Computed values

GGA-PBEsol gives the (001) facet of Al₄MoTi (C2/m, no. 12) (d_slab = 18.1 Å) a surface energy γ of 1.86 J/m2.
HSE06 hybrid DFT gives an atomically thin sheet of S₃SeW₂ (Cm, no. 8) (1-layer-thick film) a theoretical energy gap of 2.44 eV.